DFT results

According to r2SCAN meta-GGA, FePt2 (I41/amd) has a formation energy of -0.31 eV per atom.